DFT results

tetragonal Li2InFeO4 (I-4m2) by GGA-PBE -> density of electronic states g(E) within roughly 0.2 eV on either side of the Fermi level 0.490 states/eV per atom, spin polarisation near the Fermi level -38.57 %, maximum site-projected spin moment 3.530 μB
rhombohedral NiMn2SnO6 (R3), +3% isotropic strain within the (0001) plane by MACE-MPA-0 (machine-learned potential) -> total energy per atom referenced to zero strain 19.37 meV per atom, ⟨σ_∥⟩ (tension positive) 9.112 GPa
Al4Se3S (P3m1) by PBE+D3(BJ) -> theoretical smallest direct gap 2.197 eV
Sn3SiSe8 (C2/m), on the lattice of Ti3SiSe8 by DFT-LDA -> density of electronic states g(E) within roughly 0.4 eV on either side of the Fermi level 0.338 states/eV per atom